[DFT-PBEsol] As1 Bi1 I1 P1 [No. 156], under 2 GPa: electronic density of states near the Fermi level (within about 0.4 eV) = 0.360 states/eV per atom
[PBE0@PBE] As2 Ba1 O8 Pb2 [No. 1], (010) in-plane biaxial strain of +2%, no out-of-plane cell relaxation: calculated direct gap Eg,dir = 5.686 eV